First-principles data

trigonal SSe<sub>2</sub>Te<sub>3</sub>Zn<sub>6</sub> in P3m1 / DFT (r2SCAN) / density 5.334 g/cm³ / mean distance to the nearest neighbour 2.486 Å / lattice constant a 4.139 Å / lattice constant c 20.25 Å / mean distance from the Zn site to its 4 nearest neighbours 2.536 Å
trigonal AlB<sub>3</sub>Ga<sub>2</sub>P<sub>6</sub> in P3m1 / rev-vdW-DF2 / density of states within about 0.4 eV of the Fermi level 0.270 states/eV per atom